DFT results

FeNbF6 (P-1) was studied in r2SCAN+U, where its conduction-band effective mass 19° off the bc-plane normal equals 6.2 m₀, its effective mass of electrons (45° from the normal to the a–c plane) equals 8.8 m₀ and its electron mass 39° off the a-axis equals 26 m₀.
Within r2SCAN shifted to the HSE06 gap + spin-orbit coupling, FrAtCl2 (No. 166) is found to have a refractive index in the long-wavelength limit of 1.89, an optical permittivity ε_opt of 3.57, a n at 589 nm of 1.96, a long-wavelength Δn of 0.490, a birefringence at 589 nm of 0.571 and an Abbe's number of 16.
Within r2SCAN, YMg14Ti (No. 6) is found to have a formation energy from the elements of 0.03 eV atom⁻¹.
Within r2SCAN+rVV10, C16H16Ag2F6N2O6S4 (No. 2) is found to have a nitrogen 2p occupation number per atom of 3.6, a centroid of the occupied N 2p PDOS (E_VBM = 0) of -5.15 eV, a hydrogen 1s occupation number per atom of 0.7, a centroid of the occupied H 1s PDOS (E_VBM = 0) of -6.08 eV, a sulfur 3p occupation number per atom of 2.7 and a centroid of the occupied S 3p PDOS (E_VBM = 0) of -4.77 eV.
Within r2SCAN, Na2Mg(SeO4)2·2H2O (No. 2) is found to have an elastic modulus c44 of 24.8 GPa, an elastic modulus c55 of 26.3 GPa, an elastic modulus c66 of 21.5 GPa, an elastic modulus c14 of 3.0 GPa, an elastic modulus c15 of -1.0 GPa and an elastic modulus c16 of -15.8 GPa.
Within r2SCAN, Pt2AuAl4 (C2/m) is found to have a reflectance (λ = 450 nm) of 55 %, a reflectance (λ = 550 nm) of 53 %, a reflectance (λ = 633 nm) of 58 % and a reflectance (λ = 650 nm) of 60 %.
SrZn3Ge2 (No. 12) was studied in r2SCAN, where its ε″ (interband, 3 eV) equals 22 and its ε″ (interband, 5 eV) equals 6.6.
BaSr2RhO6 (P21/c) was studied in r2SCAN, where its splitting between the top valence band and the next same-spin band equals 0.00 eV.